{"compound": "Lu2N", "space_group": "R-3m", "method": "rVV10", "atomic volume [A^3/atom]": 18.9}
{"compound": "AlGaPAs", "space_group": "R3m", "system": "-1% [0001] uniaxial strain", "method": "r²SCAN", "atomic volume [A^3/atom]": 21.4}